Simulation summary

crystal  space group  theory  result
monoclinic Ta2SrS4O2  C2, No. 5  r2SCAN  average bond length from O to its 2 closest atoms 1.975 Å; average bond length from S to its 2 closest atoms 2.448 Å
triclinic As4S3O  P1, No. 1  rVV10  average bond length from O to its 2 closest atoms 1.889 Å